compound; system; functional; result
antipolar orthorhombic (Pbca) Hf0.5Zr0.5O2 with Y on 6.25% of the cation sites and Ta on 6.25% of the cation sites; clamped to the polar phase's (001) plane at -2% biaxial strain, in its own lowest orientation, one quasi-random Hf14Zr14Y2Ta2O64 cell; r2SCAN+rVV10; "average Bader charge of Y 2.25 e; average Bader charge of Hf 2.73 e; average Bader charge of Zr 2.69 e; average Bader charge of Ta 3.04 e; average Bader charge of O -1.35 e"
Y-doped tetragonal (P42/nmc) ZrO2 with Y on 12.5% of cation sites and compensating vacancies on 3.12% of O sites; lattice-matched to the polar phase's (001) plane under -2% biaxial strain, own minimum-energy orientation, cation disorder from a single Zr28Y4O62 SQS; r2SCAN+rVV10; "average Bader charge of Y 2.26 e; average Bader charge of Zr 2.69 e; average Bader charge of O -1.36 e"